| Crystal | Space group | Case | Theory | Remark | Result |
|---|---|---|---|---|---|
| Sn₄SbP₂ (101̄1) | R3̄m | 10.5 Å thick film | SG4 | - | density of states within about 0.2 eV of the Fermi level 0.444 states/eV per atom |
| Ti₂TaNbC₄ (110) | P4mm | 6.6 Å thick film | r²SCAN+SOC | - | density of states within about 0.2 eV of the Fermi level 0.240 states/eV per atom |
| FeIr5 | Cm | - | OFR2 | - | density of states within about 0.2 eV of the Fermi level 1.122 states/eV per atom; spin polarisation near the Fermi level 12.68 %; largest spin moment on one atom 2.860 μB |
| LaPdSb₂ (100) | P4/nmm | 8.9 Å thick film | HSE06 | - | density of states within about 0.2 eV of the Fermi level 0.567 states/eV per atom |
| TaPt₃Ni (001) | C2/c | 8.9 Å thick film | r²SCAN+rVV10 | - | density of states within about 0.2 eV of the Fermi level 0.966 states/eV per atom |
| LaN₂ (110) | Fm3̄m | 8.1 Å thick film | MS-PBEl | - | density of states within about 0.2 eV of the Fermi level 0.675 states/eV per atom |
| UMoC₂ (100) | Pnma | 11.2 Å thick film | HSE06 | - | density of states within about 0.2 eV of the Fermi level 0.469 states/eV per atom |
| BaAu2InSn | - | (100) film, about 9 Å thick, with Ag for the outermost Au | r²SCAN | doubtful | density of states within about 0.2 eV of the Fermi level 0.428 states/eV per atom |
| Ag₃Zn₃In (0001) | P6₃/m | 11.6 Å thick film | r²SCAN | - | density of states within about 0.2 eV of the Fermi level 0.262 states/eV per atom |
| TiNb (110) | I4/mmm | 8.2 Å thick film | HSE06 | - | density of states within about 0.2 eV of the Fermi level 0.917 states/eV per atom |
| IrCo₄Pt | P3̄m1 | - | r²SCAN | - | density of states within about 0.2 eV of the Fermi level 0.921 states/eV per atom; spin polarisation near the Fermi level -64.89 %; largest spin moment on one atom 2.043 μB |
| Ti₂TaNbC₃ (112̄0) | R3m | 4.6 Å thick film | HSE06 | - | density of states within about 0.2 eV of the Fermi level 0.425 states/eV per atom |